Q: What does DFT-PBE give for Ho5Fe3Al2 [I213]?
A: The lattice parameter a is 9.377 Å.

Q: What does MS2 give for HfVTi2O8 [Cmm2]?
A: The magnetic moment per atom is 0.08 μB/atom.

Task: estimate the SevenNet-l3i5 (machine-learned potential) result for PbCu2O2 [I41/amd].
Answer: enthalpy of formation -0.64 eV atom⁻¹

Task: estimate the DFT (LDA) result for Ag2CuSn [Pmm2] (+1% biaxial strain in the (001) plane).
Answer: E_strain 1.650 meV atom⁻¹ and mean in-plane stress (negative in compression) 1.659 GPa

Q: What does DFT (LDA) give for In2AlN3 [Imm2]?
A: The computed minimum direct band gap is 0.580 eV.

Q: What does PET-OMat-S (machine-learned potential) give for HfTiN2 [Pmmn]?
A: The lowest optical-branch frequency at the BZ center (negative for an imaginary mode) is 133.7 cm⁻¹.

Q: What does PET-OMat-S (machine-learned potential) give for InCrV2O8 [C2/m]?
A: The bulk modulus K is 84 GPa.

Q: What does DFT-r2SCAN give for CuGaSiO4 [Cc]?
A: The lattice parameter a is 6.019 Å, the cell length b is 10.40 Å, the lattice parameter c is 5.676 Å, the ρ is 4.749 g/cm^3, the mean nearest-neighbour (NN) spacing is 1.694 Å and the angle between the a and c axes of the conventional cell is 117.5 °.

Task: estimate the DFT-r2SCAN result for TaWSi4 [Cmmm] (-1.5% uniaxial strain along [001]).
Answer: mean atomic volume 13.8 A^3/atom

Task: estimate the WC result for Cd3ZnSe4 [P3m1].
Answer: computed bandgap energy 0.66 eV

Task: estimate the PET-OMat-S (machine-learned potential) result for Fe4CoPt5 [P4/mmm].
Answer: second-order elastic constant C44 181.3 GPa, VRH Poisson's ratio 0.207, longitudinal wave speed c_L in a polycrystal 4.866 km/s, aggregate shear-wave velocity V_S 2.958 km/s and Debye temperature Θ_D from the average sound velocity 413.6 K

Q: What does DFT-PBE give for La2TiFeO6 [P4/mmm]?
A: The N(E) within ~0.2 eV of E_F is 0.306 states/eV per atom, the spin polarization near E_F is -41.54 % and the largest local spin magnetic moment μ_spin is 2.816 μB.